Simulation summary

| Crystal | Space group | System | Theory | Remark | Result |
|---|---|---|---|---|---|
| gaseous NiI | - | name: nickel monoiodide | G0W0@ωB97X-D3(BJ)//ωB97X-D3(BJ) | not checked against measurements | binding energy of occupied level 7 (counted from the highest, with levels of like energy grouped) 10.9 eV; binding energy of occupied level 8 (counted from the highest, with levels of like energy grouped) 11.0 eV; binding energy of occupied level 9 (counted from the highest, with levels of like energy grouped) 11.1 eV; binding energy of occupied level 10 (counted from the highest, with levels of like energy grouped) 11.5 eV; binding energy of occupied level 11 (counted from the highest, with levels of like energy grouped) 12.4 eV; binding energy of occupied level 12 (counted from the highest, with levels of like energy grouped) 20.0 eV |
| hydroxylated (-111) face of monoclinic-phase HfO2 with singly coordinated OH at 2.3 nm⁻² and bridging OH at 2.3 nm⁻² | - | band of the antisymmetric C-F stretch of CF bonded to C and two F (the higher in wavenumber of 2 such; one mode per cell) at the reacting site after the step OH* + CF3COOH → O2CCF3* + H2O, in-plane cell area of 1.3 nm² | rev-vdW-DF2 | the product may have lower forms | mean length of the stretching bonds 1.342 Å |
| pre-reaction complex of the gas-phase oxidative addition RhCl(PF3) + H2S → RhH(SH)Cl(PF3) | - | triplet multiplicity | r²SCAN-D4//ωB97X-D3(BJ) | not checked against measurements | enthalpy at 298 K relative to the separated reactants -80.9 kJ/mol |
| wurtzite ZnO | - | pair made of a N atom occupying an O lattice site and H in an interstitial position (N_O–H_i), total spin moment of 1 μB in the +3 charge state and 0 μB in the +2 charge state | r²SCAN | one charge is never the lowest (negative U); the pair isn't bound at some charges; one charge would lose its carrier to a band; from an extrapolated curve; such values missed their lab check | relaxation energy (charge +3, from the geometry of charge +2) 0.76 eV; Huang Rhys factor (charge +3, from the geometry of charge +2) 24 |
| a-InGaZnO (In:Ga:Zn = 1:1:4) | - | O atom (neighbours Ga at 1.83 Å (which has 4 O), Zn at 1.99 Å (4 O), In at 2.08 Å (3 O); 3.24 Å from the defect) at an O vacancy holding one H (charge 0; as H on metal; the missing O was bonded to 1 Ga and 2 Zn; nearest metals Ga at 1.9 Å, Zn at 2.0 Å, Zn at 2.3 Å, In at 2.8 Å and Zn at 3.5 Å) | r²SCAN | a learned potential made the glass; it may ionize in a larger cell; this form is never the stable one in HSE06 | net s spin on the atom (in its PAW sphere) 0.008 electrons; net p spin on the atom (in its PAW sphere) 0.061 electrons |
| Al2Ti | Cmmm | antisite disorder, LRO parameter S = -0.01 (S = 1 ordered, S = 0 random), ferromagnetic starting moments, static lattice, direction-averaged, two-current model with spin channels in parallel | r²SCAN + Kubo-Greenwood on PBEsol geometries | not checked against measurements; spin mixing could raise it; this functional tends to overestimate metals' moments; relaxed without spin | residual resistivity 153 μΩ cm |
| amorphous indium zinc oxide with an atomic In:Zn ratio of 1:2 | - | H atom (neighbours Zn at 1.57 Å (which has 3 O), In at 1.91 Å (6 O), Zn at 2.12 Å (4 O); nearest O at 2.28 and 2.47 Å) at interstitial H (charge -1; as H on metal; nearest metals Zn at 1.6 Å, In at 1.9 Å, Zn at 2.1 Å, Zn at 2.6 Å and Zn at 3.2 Å) | HSE06 on r²SCAN geometries | such values missed their lab check, which had only other elements; a learned potential made the glass; usually not the lowest form at this charge | quadrupole coupling C_Q of ²H 0.086 MHz; field-gradient asymmetry η 0.19 |
| beta-Si3N4 | - | pair made of a B atom occupying a Si lattice site and a Si-on-N antisite defect (BSi–SiN), 3-coordinate N site, mean N–Si bond length 1.74 Å, spin-only moments 1 μB (charge -1) and 0 μB (charge -2), charge -1 in a higher-lying local minimum | HSE06 + one-dimensional multiphonon theory | one charge is never the lowest (negative U); the same atoms are lower as another defect; such values missed their lab check badly, and real capture can be far faster | direct multiphonon capture cross-section at 300 K (electron capture at charge -1) 4e-22 cm²; direct multiphonon capture cross-section at 150 K (electron capture at charge -1) 1.9e-23 cm²; direct multiphonon capture cross-section at 450 K (electron capture at charge -1) 2.9e-21 cm²; direct multiphonon capture coefficient at 300 K (electron capture at charge -1) 5.5e-15 cm³/s; activation energy of the capture cross-section near 300 K (electron capture at charge -1) 0.12 eV |
| ferroelectric LiNbO3 | - | Fe atom occupying a Li lattice site (FeLi), atoms exchanged with reservoirs of the pure elements | HSE | a hybrid suits this metal reservoir poorly; not checked against measurements | formation energy with Fermi level at valence band top (charge +1) -1.99 eV; formation energy with Fermi level at valence band top (charge 0) 2.67 eV; formation energy with Fermi level at valence band top (charge -1) 7.48 eV |
| initially clean Mo(110) with 14.3 H atoms added per nm² | - | recoil ejection of H from the surface, PKA: outermost H with 3 H–Mo bonds to the surface, direction: outward normal, cell: 0.84 nm², temperature: 0 K | r²SCAN molecular dynamics | not checked against measurements | outward kinetic energy left to the H once it has escaped (estimated after a recoil of 3.303 eV) 0.08 eV; outward kinetic energy left to the H once it has escaped (estimated after a recoil of 4.724 eV) 1.53 eV |
| glassy Ta2O5 | - | reaction Ta-O + CH3OH → Ta-OCH3 + H-O of one molecule with one Ta-O bond, one site chosen for a low-lying TS, d(Ta–O) = 1.9 Å, ∠Ta–O–Ta = 130°, 6 O on the attacked Ta, 2 Ta on the leaving O | transition-state theory on r²SCAN+rVV10 | not checked against measurements; a learned potential made the glass; other bonds change too; the search is unsure in glasses with a metal; the attacked bond doesn't fully break; no tunnelling or back reaction | log10 of the rate constant in s⁻¹ (once the molecule is beside the bond, 400 °C) 10.9; log10 of the rate per bond in s⁻¹ (in equilibrium with the gas at 1 bar, 400 °C) 2.6; log10 of the rate constant in s⁻¹ (once the molecule is beside the bond, 900 °C) 11.9; log10 of the rate per bond in s⁻¹ (in equilibrium with the gas at 1 bar, 900 °C) 2.9 |
| H3O⁺-mediated acidic hydrolysis of the Si-H bond of Si(SiH3)F2-H in water (model of silicon) | - | associative attack at 1 molar etchant, with 3 more water molecules included explicitly | ωB97M-V/SMD//B3LYP-D4 | this method missed its lab check; the change with temperature is unreliable; probably too high, as the hydronium must stay beside the bond | Gibbs energy barrier at 80 °C (largest rise from the reactants or any minimum reached first) 113.2 kJ/mol; log10 of the Eyring rate per bond in s⁻¹ (80 °C, 1 mol/L of etchant) -3.9; Gibbs energy barrier at 160 °C (largest rise from the reactants or any minimum reached first) 129.6 kJ/mol; log10 of the Eyring rate per bond in s⁻¹ (160 °C, 1 mol/L of etchant) -2.7 |
| amorphous InGaZnO4 surface with 6.9 OH groups per nm² | - | band of the rock of CH3 bonded to N (the 3rd highest in wavenumber of 4 such; one mode per cell) at the reacting site before the step O-H* + O-SiMe2(NMe2)* → (O)2SiMe2* + HNMe2 (earlier: SiMe2(NMe2)2 binds at O-H and loses NMe2 as HNMe2), in-plane cell area of 1.2 nm² | rev-vdW-DF2 | not checked against measurements; one small patch, and a learned potential made the glass | infrared intensity (per cell, field normal to the surface) 0.4 km/mol |
| monolayer ZrSe2 on a polar monolayer of α-In2Se3-type Al2Se3 | - | 1×1 on 1×1 cells, the polar layer strained to fit, the polar layer's dipole towards ZrSe2, which lies on its fourfold side | rev-vdW-DF2 | not checked against measurements; rough, as the gap is nearly or fully closed | valence band maximum relative to the vacuum above -5.359 eV; conduction band minimum relative to the vacuum above -5.363 eV |
| low quartz SiO2(10-10) with 7.6 vicinal silanols per square nanometre | - | etch step (*O)3Si(OH) + HF(g) + NH3(g) → (*O)3SiF + H2O(g) + NH3(g) (HF replacing OH, with NH3 as the proton's relay), simulation cell of 1.31 nm² | r²SCAN+rVV10 | not checked against measurements; a proton is already shared or passed in the adsorbed state | co-adsorption energy of both molecules before reaction (negative if bound) -1.83 eV |
| amorphous Ga-Zn oxide (Ga:Zn = 1:5) | - | O atom (bonded to 1 Ga and 3 Zn; 3.87 Å from the defect) at an O vacancy holding one H (charge +1; as H on metal; the missing O was bonded to 1 Ga and 3 Zn; nearest metals Zn at 1.9 Å, Ga at 2.0 Å, Zn at 2.0 Å, Zn at 2.4 Å and Zn at 3.1 Å) | LAK on r²SCAN geometries | such values missed their lab check; a learned potential made the glass | quadrupole coupling C_Q of ¹⁷O 2.74 MHz |
| 6-atom Nb cluster on the bare, p(2×2)-reconstructed Si(100) surface with buckled dimers | - | lowest-energy non-flat-lying structure | r²SCAN+rVV10 | an atom lies within the surface | shortest Nb-Nb distance within the cluster 2.26 Å; shortest distance to a surface Si atom 2.51 Å; net Bader charge on the cluster 3.46 e; net Hirshfeld spin moment on the cluster 0.2 μB; adhesion energy against the free cluster frozen in this shape (positive if bound) 19.07 eV |
| gaseous InMe2(SiCl3) | - | name: dimethyl(trichlorosilyl)indium | binary-encounter-Bethe (BEB) theory on G0W0 levels//ωB97X-D3(BJ) | not checked against measurements | total electron-impact ionization cross section at 10 eV 0.141 Å²; total electron-impact ionization cross section at 12 eV 0.878 Å²; total electron-impact ionization cross section at 15 eV 3.74 Å²; total electron-impact ionization cross section at 20 eV 9.61 Å²; total electron-impact ionization cross section at 30 eV 17.3 Å²; total electron-impact ionization cross section at 50 eV 23.3 Å² |
| Si3Ge (space group P-4m2) in which Tl replaces 6.25% of the Ge atoms (7.5×10²⁰ cm⁻³) | - | ordered alloy, neutral dopants in a periodic supercell, undoped r2SCAN lattice parameters, without SOC | HSE06 on r²SCAN geometries | this method missed its lab check | calculated change in the band gap on doping (between the host-like band edges) -0.201 eV |
| rutile SnO2 | P42/mnm | Mn atom occupying a Sn lattice site (MnSn), charge state 0, 3 unpaired spins, defect concentration 1e20 cm⁻³, at 300 K in the relaxation time approximation | HSE06 (partly with r²SCAN force constants) + T-matrix and Boltzmann transport | the same calculation in r2SCAN missed its lab check; leaves out scattering by the defect's spin or reorientation | phonon frequency (below which 50% of the heat is carried) 2.8 THz; phonon mean free path (below which 50% of the heat is carried) 87 nm |
| bare Ti(0001) slab | - | surface Ti atom (bonded to 9 Ti, and to O of the adsorbate; level with the adsorbate-free surface's top heavy atom) beside reacted EtOH (split into C2H5O (on Ti) and H (on Ti)), 0.84 nm⁻² coverage | r²SCAN on r²SCAN+rVV10 geometries | other products may be lower | Bader charge of Ti (ground state) 0.09 e; Bader charge of Ti (with the core hole, counting its charge) -0.56 e |
| bare β-Ga2O3(010) | - | Si atom (in H5Si2; bonded to 3 H and Si) of reacted Si2H6 (split into H5Si2 (on O) and H (on Ga)), coverage 0.73 per nm² | r²SCAN ΔSCF on r²SCAN+rVV10 geometries | its lab check passed, but had no case like this; the surface is metastable, as it has a lower form; other products may be lower | core-level Si 2p3/2 binding energy (from the vacuum level of the adsorbate-free surface, calibrated to one measured line) 106.83 eV |
| fluorite CaF2 | - | Sn hopping between interstitial positions, path: the lowest for long-range travel, charge 0 | r²SCAN | depends on the cell's size; a rival form or path lies close; not checked against measurements | migration volume (positive if pressure raises the barrier) 6.7 Å³; slope of the migration barrier with tensile biaxial strain in the (001) plane (minimum over orientations) -140 meV/%; slope of the migration barrier with tensile biaxial strain in the (001) plane (maximum over orientations) 55 meV/%; slope of the migration barrier with tensile strain under uniaxial stress along [110] (minimum over orientations) -158 meV/%; slope of the migration barrier with tensile strain under uniaxial stress along [110] (maximum over orientations) 84 meV/% |
| near-interface N dangling bond with two N-Si back bonds in a nitrided-SiO2/Si(001) stack | - | 1.9 Å into the amorphous SiO2 from interface 2, total charge +1, reaction: N-H → bare N + H on a nearby anion | r²SCAN + harmonic transition-state theory | one path at one site in one model; a carrier stays in the bands, so the reacting atoms have another charge; only H's modes are counted; no tunnelling; not checked against measurements | kinetic isotope effect on the forward rate, hydrogen over deuterium (at 125 °C) 3.5; kinetic isotope effect on the forward rate, hydrogen over deuterium (at 400 °C) 2.3; kinetic isotope effect on the reverse rate, hydrogen over deuterium (at 125 °C) 3.3; kinetic isotope effect on the reverse rate, hydrogen over deuterium (at 400 °C) 2.1 |